Simulation summary

SiBrI* dissociation to SiI* + Br* over the hexagonal MoSi2(10-11) surface with Si termination by harmonic transition-state theory on rev-vdW-DF2 (remark: this method missed its lab check on barriers; the surface itself rearranges) → log10(kf/s⁻¹) at 200 °C 10.5, log10(kf/s⁻¹) at 300 °C 10.8, log10(kf/s⁻¹) at 400 °C 11.0, base-10 logarithm of the per-site reverse rate constant in s⁻¹ at 300 °C and unit coverages 6.6
CH3C(O)C(CH)CH2* + O* → CH2C(CH)C(CH2)O* + OH* on Ru(10-11) by harmonic transition-state theory on r²SCAN+rVV10//rev-vdW-DF2 (remark: the same calculation in rev-vdW-DF2 missed its lab check on barriers; the barrier may be too low, as DFT didn't follow the whole path) → log10 of the forward reaction rate per site in s⁻¹ at unit coverages and 200 °C -0.6, log10 of the forward reaction rate per site in s⁻¹ at unit coverages and 300 °C 1.7, log10 of the forward reaction rate per site in s⁻¹ at unit coverages and 400 °C 3.4, base-10 logarithm of the per-site reverse rate constant in s⁻¹ at 300 °C and unit coverages 3.5
CH3C(O)O* + O* → CH2C(O)O* + OH* on Mo(111) by harmonic transition-state theory on RPBE//rev-vdW-DF2 → log10 of the forward reaction rate per site in s⁻¹ at unit coverages and 200 °C 6.1, log10 of the forward reaction rate per site in s⁻¹ at unit coverages and 300 °C 7.1, log10 of the forward reaction rate per site in s⁻¹ at unit coverages and 400 °C 7.8, base-10 logarithm of the per-site reverse rate constant in s⁻¹ at 300 °C and unit coverages 9.9
the reaction TiI2* → TiI* + I* on Si-terminated TiSi(210) (axes b < c < a) by harmonic transition-state theory on optB88-vdW//rev-vdW-DF2 (remark: the same calculation in rev-vdW-DF2 missed its lab check on barriers) → log10(kf/s⁻¹) at 200 °C 0.4, log10(kf/s⁻¹) at 300 °C 2.6, log10(kf/s⁻¹) at 400 °C 4.1, base-10 logarithm of the per-site reverse rate constant in s⁻¹ at 300 °C and unit coverages 10.7
reaction NiCp(NO)* → Ni(cyclo[CCHCHCHCH])(NO)* + H* on Al/Ni-terminated NiAl(110) by harmonic transition-state theory on RPBE//rev-vdW-DF2 → log10(kf/s⁻¹) at 200 °C -5.6, log10(kf/s⁻¹) at 300 °C -2.4, log10(kf/s⁻¹) at 400 °C -0.2, base-10 logarithm of the per-site reverse rate constant in s⁻¹ at 300 °C and unit coverages 4.7, log10 of the reactive uptake coefficient per gas-surface collision at T = 300 °C -15.3
reaction Rh(acac)(CO)2* + O* → Rh(CH3C(O)CHC(CH2)O)(CO)2* + OH* on Rh(111), acac: acetylacetonate by harmonic transition-state theory on RPBE//rev-vdW-DF2 (remark: the barrier may be too low, as DFT didn't follow the whole path) → log10 of the forward reaction rate per site in s⁻¹ at unit coverages and 200 °C 3.6, log10 of the forward reaction rate per site in s⁻¹ at unit coverages and 300 °C 5.2, log10 of the forward reaction rate per site in s⁻¹ at unit coverages and 400 °C 6.3, base-10 logarithm of the per-site reverse rate constant in s⁻¹ at 300 °C and unit coverages 4.9
dissociation step *CH2CCH2 → *CH2C + *CH2 on the (111) facet of Cu by harmonic transition-state theory on optB88-vdW//rev-vdW-DF2 (remark: the same calculation in rev-vdW-DF2 missed its lab check on barriers) → log10(kf/s⁻¹) at 200 °C -0.3, log10(kf/s⁻¹) at 300 °C 2.1, log10(kf/s⁻¹) at 400 °C 3.8, base-10 logarithm of the per-site reverse rate constant in s⁻¹ at 300 °C and unit coverages 10.0, log10 of the reactive uptake coefficient per gas-surface collision at T = 300 °C -10.1
breakup of surface-bound CH3CHCHC into surface-bound CH2CHCHC and H fragments on (021)-oriented, Si-terminated C49 TiSi2 (crystal axes chosen so that a < c < b) by harmonic transition-state theory on RPBE//rev-vdW-DF2 → log10(kf/s⁻¹) at 200 °C 0.4, log10(kf/s⁻¹) at 300 °C 2.6, log10(kf/s⁻¹) at 400 °C 4.2, base-10 logarithm of the per-site reverse rate constant in s⁻¹ at 300 °C and unit coverages 4.5